{"compound": "Cd4Mg2S3Se3", "space_group": "P-3m1", "method": "MS2", "remark": "doubtful: the average over energy may be far from the value at the Fermi level itself, and can even change the other way", "density of states within about 0.4 eV of the Fermi level [states/eV per atom]": 0.045}